Computed values

Compound, Space group, System, Method, Remark, Result
AgCu, "P4mm, #99", "Li_Ag (site 2 of 5), 1 in 20", r2SCAN+SOC, -, "near-Fermi-level density of states (DOS, window half-width ≈ 0.4 eV) 0.274 states/eV per atom"
Hf2NbMo3, "R-3m, #166", "neutral V_Nb, 24-atom cell", BLYP, -, "near-Fermi-level density of states (DOS, window half-width ≈ 0.4 eV) 0.899 states/eV per atom"
LaRhNiSi2, "I-4m2, #119", -, DFT-r2SCAN, -, "near-Fermi-level density of states (DOS, window half-width ≈ 0.4 eV) 0.764 states/eV per atom"
AuCu2Zn, Pmmm, "Co substituting for Cu, 1 in 16", DFT-PBEsol, -, "near-Fermi-level density of states (DOS, window half-width ≈ 0.4 eV) 0.362 states/eV per atom; spin polarisation in the vicinity of the Fermi level -15.50 %; total spin magnetic moment of the cell 0.855 Bohr magnetons; maximum local spin moment 0.966 Bohr magnetons"
HfCo2Ga, "P4/mmm, #123", "Al_Co, 1 in 16", DFT-PBEsol, "doubtful: the average over energy may be far from the value at the Fermi level itself, and can even change the other way", "near-Fermi-level density of states (DOS, window half-width ≈ 0.4 eV) 0.692 states/eV per atom"
Ti6PtNiSi8, "Pm, #6", "neutral V_Ti (site 3 of 6), 32-atom cell", DFT-HSE06, -, "near-Fermi-level density of states (DOS, window half-width ≈ 0.4 eV) 0.390 states/eV per atom"
Ti4GaC2, Cmcm, "neutral Ti vacancy (4-fold site), 42-atom cell", DFT-r2SCAN, -, "near-Fermi-level density of states (DOS, window half-width ≈ 0.4 eV) 0.509 states/eV per atom"
TaW3Se7Te, "P3m1, #156", "Mo_W (site 1 of 3), 8.33% Mo", DFT-r2SCAN, "doubtful: the cells may be in different spin or electronic states, so their differences needn't come from the stated change", "near-Fermi-level density of states (DOS, window half-width ≈ 0.4 eV) 0.190 states/eV per atom"
Hf6NO, P-31c, -, DFT-r2SCAN, -, "near-Fermi-level density of states (DOS, window half-width ≈ 0.4 eV) 0.480 states/eV per atom"
NiCu3O6, "Cmmm, #65", "H_O (4-fold site), 1 in 18", DFT-r2SCAN, doubtful, "near-Fermi-level density of states (DOS, window half-width ≈ 0.4 eV) 0.331 states/eV per atom; spin polarisation in the vicinity of the Fermi level -20.16 %; total spin magnetic moment of the cell 8.005 Bohr magnetons; maximum local spin moment 0.917 Bohr magnetons"
Pt2Sn3, "P63/mmc, #194", -, N12, -, "near-Fermi-level density of states (DOS, window half-width ≈ 0.4 eV) 0.343 states/eV per atom"
Sc2Pd9Te, "P4/mmm, #123", -, HSEsol, -, "near-Fermi-level density of states (DOS, window half-width ≈ 0.4 eV) 0.383 states/eV per atom"
h-TiAl2, -, -, r2SCAN+SOC, -, "near-Fermi-level density of states (DOS, window half-width ≈ 0.4 eV) 0.447 states/eV per atom"
SrMoF6, "R-3, #148", "O_F, 16.7% O", DFT (LDA), -, "near-Fermi-level density of states (DOS, window half-width ≈ 0.4 eV) 0.133 states/eV per atom; spin polarisation in the vicinity of the Fermi level 30.43 %; total spin magnetic moment of the cell 1 Bohr magnetons; maximum local spin moment 0.834 Bohr magnetons"
ScCu5, "F-43m, #216", "Mg_Sc, 25% Mg", DFT-PBEsol, -, "near-Fermi-level density of states (DOS, window half-width ≈ 0.4 eV) 0.491 states/eV per atom"
B2 MnPd, -, "Nb_Pd, 1 in 16", DFT-r2SCAN, -, "near-Fermi-level density of states (DOS, window half-width ≈ 0.4 eV) 0.464 states/eV per atom; spin polarisation in the vicinity of the Fermi level 2.10 %; total spin magnetic moment of the cell 2.724 Bohr magnetons; maximum local spin moment 4.281 Bohr magnetons"
Rb2NbF6, "P-3m1, #164", -, r2SCAN-L, -, "near-Fermi-level density of states (DOS, window half-width ≈ 0.4 eV) 0.855 states/eV per atom"
C15 NbCr2, -, "Al_Nb, 1 in 8", r2SCAN+SOC, -, "near-Fermi-level density of states (DOS, window half-width ≈ 0.4 eV) 0.792 states/eV per atom"
A15 Ta3Au, "Pm-3n, #223", "W_Ta, 1 in 24", optB88-vdW, -, "near-Fermi-level density of states (DOS, window half-width ≈ 0.4 eV) 1.107 states/eV per atom"
Sc2Pt9Ni, "P4/mmm, #123", "Ti_Sc, 1 in 4", DFT-PBEsol, -, "near-Fermi-level density of states (DOS, window half-width ≈ 0.4 eV) 0.965 states/eV per atom"
Ru2Cu7Al3, "P3m1, #156", "neutral V_Cu (next to 3 Al and 8 Cu), 36-atom cell", DFT-r2SCAN, -, "near-Fermi-level density of states (DOS, window half-width ≈ 0.4 eV) 0.471 states/eV per atom"
InB5P3As3, "Cm, #8", "Si_As (next to 3 B and 1 In), 1 in 9", r2SCAN+SOC, -, "near-Fermi-level density of states (DOS, window half-width ≈ 0.4 eV) 0.038 states/eV per atom"
La3Te4, I-43d, "neutral Ar interstitial, 28-atom cell", SOGGA, -, "near-Fermi-level density of states (DOS, window half-width ≈ 0.4 eV) 0.650 states/eV per atom"
PdSe2, Pa-3, "Re substituting for Pd, 1 in 8", DFT-HSE06, -, "near-Fermi-level density of states (DOS, window half-width ≈ 0.4 eV) 0.419 states/eV per atom"
ordered In1.5Al1.5NAs2, "P3m1, #156", "Ge_As (site 3 of 4), 1 in 12", TM, -, "near-Fermi-level density of states (DOS, window half-width ≈ 0.4 eV) 0.126 states/eV per atom"
UPO4Cl, "Cmcm, #63", -, DFT-PBEsol, doubtful, "near-Fermi-level density of states (DOS, window half-width ≈ 0.4 eV) 0.803 states/eV per atom; spin polarisation in the vicinity of the Fermi level 99.69 %"
KSrNb2O6, "Cmmm, #65", -, OFR2, -, "near-Fermi-level density of states (DOS, window half-width ≈ 0.4 eV) 0.184 states/eV per atom"
LiBa2PtO6, "Fm-3m, #225", -, LAK, -, "near-Fermi-level density of states (DOS, window half-width ≈ 0.4 eV) 0.710 states/eV per atom"
PbGe3, P-4m2, "neutral Pb interstitial, 32-atom cell", vdW-DF3-opt1, "doubtful: the cells may differ in a second way, such as a distortion that only some of them made, so their differences needn't come from the stated change", "near-Fermi-level density of states (DOS, window half-width ≈ 0.4 eV) 0.392 states/eV per atom"
TiSn3SAsSe6, "Cm, #8", far pair, BEEF-vdW, -, "near-Fermi-level density of states (DOS, window half-width ≈ 0.4 eV) 0.345 states/eV per atom"
ZrTi4NbN6, "P2/m, #10", "neutral V_Ti (site 2 of 2), 24-atom cell", DFT-PBEsol, -, "near-Fermi-level density of states (DOS, window half-width ≈ 0.4 eV) 0.355 states/eV per atom"
Y5InAl2, "Fmmm, #69", "neutral In_Al, 32-atom cell", r2SCAN+SOC, -, "near-Fermi-level density of states (DOS, window half-width ≈ 0.4 eV) 0.904 states/eV per atom"